First-principles data

crystal & case & theory & remark & In 1s BE shift (initial state only) vs. mean In BE of the defect-free film [eV] & In 1s BE shift (initial state only, same atom, defective minus pristine) [eV] \\
\hline
amorphous In-Zn oxide (In:Zn = 2:1) & In atom (bonded to 5 O; to 6 O without the defect; 2.02 Å from the defect) at an O vacancy (charge +2; the missing O was bonded to 3 In; nearest metals In at 2.0 Å, In at 2.3 Å, Zn at 3.3 Å, In at 3.3 Å and In at 3.6 Å) & r2SCAN & not checked against measurements; a learned potential made the glass; the structure isn't a minimum in HSE06; includes a lasting rearrangement of the glass; without the cell's charged background, about 0.2 eV higher per unit of positive charge; with the core hole its sign may differ & 0.34 & 0.42 \\
a-In-Ga-O (cation ratio In:Ga = 3:1) & In atom (with a share of the trapped electrons; neighbours O at 2.14, 2.22, 2.24, 2.24 and 2.26 Å; nearest metal Ga at 3.15 Å; 1.98 Å from the defect) at an O vacancy (charge 0; the missing O was bonded to 3 In and 1 Ga; nearest metals Ga at 1.6 Å, In at 2.0 Å, In at 2.3 Å, In at 2.7 Å and Ga at 3.4 Å) & r2SCAN & not checked against measurements; a learned potential made the glass; it may ionize in a larger cell; with the core hole its sign may differ & 0.29 & 0.25 \\
amorphous In-Ga oxide (In:Ga = 2:1) & In atom (neighbours O at 2.09, 2.14, 2.17, 2.20 and 2.36 Å; H at 1.95 Å; nearest metal Ga at 3.06 Å; 1.95 Å from the defect) at an O vacancy holding one H (charge +1; as H on metal; the missing O was bonded to 4 In; nearest metals In at 2.2 Å, In at 2.2 Å, In at 2.5 Å, In at 2.6 Å and Ga at 3.6 Å) & r2SCAN & not checked against measurements; a learned potential made the glass; without the cell's charged background, about 0.2 eV higher per unit of positive charge; with the core hole its sign may differ & 0.36 & 0.30 \\
In-Ga-Zn oxide (amorphous, 10:1:1 metal atomic ratio) & In atom (neighbours O at 2.10, 2.17, 2.18, 2.20, 2.33 and 2.49 Å; nearest metal Zn at 3.01 Å; 2.93 Å from the defect) at interstitial H (charge +1; as a hydroxyl; nearest metals Zn at 2.5 Å, In at 2.8 Å, In at 2.9 Å, In at 3.0 Å and In at 3.0 Å) & r2SCAN & not checked against measurements; a learned potential made the glass; the structure isn't a minimum in HSE06; includes a lasting rearrangement of the glass; without the cell's charged background, about 0.2 eV higher per unit of positive charge; with the core hole its sign may differ & 0.49 & -0.33 \\